When the reaction [C6H6N]* + Hf(NMe2)4 → NMe2* + [C6H6N]Hf(NMe2)3 (Hf(NMe2)4 = tetrakis(dimethylamido)hafnium) at a full inhibitor layer of aniline (bound by aniline + OH* → C6H6N* + H2O; 3.6 per nm²), less one molecule per cell, on wurtzite CoO(0001) with 5.7 bridging OH per nm² (a model of cobalt's native oxide) (1.40 nm² cell) is calculated with optB88-vdW//r²SCAN+rVV10 (remark: not checked against measurements; in the adsorbed product the ligand only bridges to the surface; this method nearly closes the oxide's gap), the final-state energy with products adsorbed, relative to reactants at infinite separation is -1.20 eV.

We ran optB88-vdW//rev-vdW-DF2 on MoF* dissociation to Mo* and F* on Mo(110) at a preadsorbed C coverage of 8.9 nm⁻² (slab area 1.12 × 10⁻¹⁴ cm² per cell) (remark: this method puts whole depositions too far uphill; the surface itself rearranges; the layer rearranges into a higher form than its reference, and a lower one may exist; the layer rearranges into a lower form than its reference; the layer has a lower arrangement that the search missed; may include a further rebuilding of the surface) and found that its surface reaction energy ΔE, each adsorbate in its own cell is -0.47 eV.

We ran optB88-vdW//rev-vdW-DF2 on surface decomposition of SiBr2N(CH3)2* to SiBrN(CH3)2* + Br* on the Si termination of tetragonal-phase MoSi2(112) (remark: not checked against measurements) and found that its surface reaction energy ΔE, each adsorbate in its own cell is -0.18 eV.

When the dissociation of adsorbed C2H5 into adsorbed CH3CH and H on Rh(211) is calculated with RPBE//rev-vdW-DF2 (remark: not checked against measurements), the surface reaction energy ΔE, each adsorbate in its own cell is -0.16 eV.

When SiFN(CH3)2* → SiN(CH3)2* + F* on C49 TiSi2(021) (Si-terminated, a < c < b setting) is calculated with optB88-vdW//rev-vdW-DF2 (remark: not checked against measurements), the surface reaction energy ΔE, each adsorbate in its own cell is -0.03 eV.

When the dissociation of adsorbed CH3CC into adsorbed CH2CC and H on Ru(10-15) is calculated with rev-vdW-DF2 (remark: not checked against measurements), the surface reaction energy ΔE, each adsorbate in its own cell is -0.23 eV.

When Al(CH3CH(CH2)CH3)(CH3)* → Al(CH3CH(CH2)CH3)* + CH3* on the Al-terminated Al3Ta(110) surface is calculated with RPBE//rev-vdW-DF2 (remark: this method puts whole depositions too far uphill), the surface reaction energy ΔE, each adsorbate in its own cell is 0.08 eV.

We ran rev-vdW-DF2//r²SCAN+rVV10 on the reaction MoCp2H2 → MoH(C5H5)2* + H* (MoCp2H2 = bis(cyclopentadienyl)dihydridomolybdenum) at a full inhibitor layer of butanethiol (bound by BuSH → C4H9* + S* + ½ H2; 2.7 per nm²), less one molecule per cell, on bare W(110) surface (1.48 nm² of surface per supercell) (remark: not checked against measurements; the inhibitors move aside, over an unknown barrier) and found that its final-state energy with products adsorbed, relative to reactants at infinite separation is -2.85 eV.

We ran rev-vdW-DF2 on the reaction HCl* → Cl* + H* on Al/Ni-terminated NiAl(110) precovered with 8.5 Cl per nm² (slab area 0.94 × 10⁻¹⁴ cm² per cell) (remark: not checked against measurements) and found that its surface reaction energy ΔE, each adsorbate in its own cell is 0.21 eV.

When the reaction Cl* + H* → HCl(g) (recombinative desorption) at the two atoms of one dimer (Si-Cl and Si-H) on 2×1-reconstructed Si(001), otherwise Cl-terminated (slab model with a 2.36 nm² lateral cell) is calculated with HSE06-D3(BJ)//r²SCAN+rVV10 with a CCSD(T) cluster correction (remark: not checked against measurements), the reaction energy to the separated products is 2.96 eV, the energy of reaction to the adsorbed products (desorption not included) is 2.47 eV and the product desorption energy is 0.49 eV.

When the dissociation of adsorbed NH3 into adsorbed NH2 and H on Cu(111) is calculated with r²SCAN+rVV10//rev-vdW-DF2 (remark: not checked against measurements), the surface reaction energy ΔE, each adsorbate in its own cell is 0.36 eV.

When the reaction O-H* + O-GaMe2* → (O)2GaMe* + CH4 (later ligand exchange; following O-H* + GaMe3 → O-GaMe2* + CH4; the grafted Ga is bonded to one O and one OH of the surface) on hydroxylated (111) surface of bixbyite-type In2O3, bearing 3.4 bridging OH groups per square nanometre (slab model with a 1.78 nm² lateral cell) is calculated with rev-vdW-DF2//r²SCAN+rVV10 (remark: not checked against measurements; may be largely strain), the reaction energy to the separated products is 0.92 eV, the energy of reaction to the adsorbed products (desorption not included) is 0.73 eV and the product desorption energy is 0.19 eV.

When the reaction Sc(Me-amd)Cp2* + H* → ScCp2* + HMe-amd* on Al/Sc-terminated Al3Sc(111) (HMe-amd: N,N'-dimethylacetamidine, Me-amd: N,N'-dimethylacetamidinate) is calculated with RPBE//rev-vdW-DF2 (remark: this method puts whole depositions too far uphill), the surface reaction energy ΔE, each adsorbate in its own cell is 0.93 eV.

We ran rev-vdW-DF2 on RuF2_ads → RuF_ads + F_ads on aluminum-terminated RuAl(100) (remark: this method puts whole depositions too far uphill) and found that its surface reaction energy ΔE, each adsorbate in its own cell is -0.41 eV.

We ran optB88-vdW//rev-vdW-DF2 on the elementary step *CH2 → *CH + *H on the Ni/Si-terminated (010) facet of NiSi in the cell setting with b < a < c (remark: not checked against measurements) and found that its surface reaction energy ΔE, each adsorbate in its own cell is 0.22 eV.

We ran RPBE//rev-vdW-DF2 on the reaction CH3CCHC(CH2)O* → CH3CCHCCH2* + O* on Co/Si-terminated CoSi(100) (remark: not checked against measurements) and found that its surface reaction energy ΔE, each adsorbate in its own cell is -0.29 eV.